Q: What does HSE06 give for an added Hf atom (bonded to 6 O at 1.97 to 2.82 Å; 1.7 Å into the amorphous InGa3Zn2O8 from the interface) at Hf on Ga's site with added H (charge +2; 2.5 Å into the amorphous InGa3Zn2O8 from the interface) in a stack of bilayer of a-Al2O3 on top of a-InGa3Zn2O8 (remark: one small model of the interface; includes a wider rearrangement of the stack)?
A: The ground-state Hf partial charge from intrinsic atomic orbitals is 1.62 e.

Q: What does RPBE//rev-vdW-DF2 give for CH3 transfer from adsorbed Si(CH3)(OC(CH3)(CHC(CH3)(O))) to the Ir(111) surface leaving adsorbed SiOC(CH3)(CHC(CH3)(O)) (remark: not checked against measurements)?
A: The ΔE_rxn (species adsorbed separately) is 0.89 eV.

Q: What does scalar-relativistic MP2 give for an isolated pair of neutral In atoms (lowest electronic state found, relative to the separate atoms) (remark: not checked against measurements)?
A: The interaction energy ΔE_int at 1.5 Å is 31.08 eV, the interaction energy ΔE_int at 1.6 Å is 20.03 eV, the interaction energy ΔE_int at 1.8 Å is 7.999 eV, the interaction energy ΔE_int at 2 Å is 2.646 eV, the interaction energy ΔE_int at 2.2 Å is 0.245 eV and the interaction energy ΔE_int at 2.4 Å is -0.773 eV.

Q: What does PBEsol give for the band of the N-C stretch of CH3 bonded to N (mixed with the C-C stretch of CH3 bonded to C; 2 modes per cell) at the reacting site after the step O-H* + O-Hf(NEtMe)3* → (O)2Hf(NEtMe)2* + HNEtMe (earlier: Hf(NEtMe)4 binds at O-H and loses NEtMe as HNEtMe) on a-SiO2 (4.1 OH/nm²) (slab model with a cell area of 1.5 nm²) (remark: such values missed their lab check in r2SCAN+rVV10; one small patch, and a learned potential made the glass; the product may have lower forms)?
A: The intensity-weighted harmonic frequency ΣI_iω_i/ΣI_i is 979 cm^-1.